DFT results

crystal & symmetry & functional & remark & net magnetization [μ_B/atom] \\
\hline
Nowotny–Juza LiZnP & - & DFT-HSE06 & - & 0.00 \\
Fe₅O₅(OH)₃ & Cm, No. 8 & DFT-r2SCAN & - & 0.81 \\
CsSmGeS₄ & P2₁, No. 4 & DFT-PBE & 4f moments left out & 0.00 \\
europium germanide Eu₂Ge & Pnma, No. 62 & DFT-PBE & - & 4.67 \\
RbLiLu2O4 & Amm2 & r2SCANh & - & 0.00 \\
barium strontium tantalum oxide Ba₃Sr₃Ta₂O₁₁ & P1, No. 1 & DFT-HSE06 & - & 0.00 \\
bismuth gallium oxide BiGaO₃ & Cm, No. 8 & HSE06+D3 & - & 0.00 \\
cadmium gold oxide CdAu₂O₂ & C2/c, No. 15 & DFT-r2SCAN & - & 0.00 \\
AcRuP & P63/mmc & r2SCAN+rVV10 & - & 0.00 \\
lithium platinum hydride Li₂PtH₄ & I4/mmm, No. 139 & DFT-r2SCAN & - & 0.00 \\
Sr₃TeO₄I₂ & Amm2, No. 38 & r2SCANh & - & 0.00 \\
lithium vanadium oxide LiVO₂ & I4₁/a, No. 88 & DFT-HSE06 & - & 0.00 \\
YSc2UO6 & Pmc21 & r2SCAN+U & - & 0.00 \\
lithium iron fluoride LiFeF₄ & I4̄, No. 82 & r2SCAN+U & the magnetic order is undecided & 0.00 \\
calcium antimonide Ca₄Sb₃ & I4̄3d, No. 220 & r2SCAN+rVV10 & - & 0.00 \\
Mn-Pt-Zn compound Mn₂Pt₅Zn & P4/mmm, No. 123 & DFT-r2SCAN & - & 0.00 \\
silver manganese gallium telluride Ag₂MnGaTe₄ & P222₁, No. 17 & DFT-r2SCAN & - & 0.50 \\
calcium tin nitride CaSnN₂ & R3̄m, No. 166 & r2SCANh & - & 0.00 \\
strontium cobalt oxide Sr₃Co₂O₅ & C2/m, No. 12 & r2SCAN+U & - & 0.00 \\
scandium chromium fluoride ScCrF₅ & C2/c, No. 15 & r2SCAN+U+rVV10 & the magnetic order is undecided & 0.57 \\
potassium copper titanium sulfide K₂Cu₂TiS₄ & P4₂/nnm, No. 134 & DFT-PBE & - & 0.00 \\
CaNi2O4 & Imma & r2SCAN+U & the magnetic order is undecided & 0.29 \\
rubidium nickel selenide Rb₂Ni₃Se₄ & Fddd, No. 70 & r2SCAN+rVV10 & - & 0.00 \\
BaNb2O6 & P63/mcm & DFT-r2SCAN & - & 0.00 \\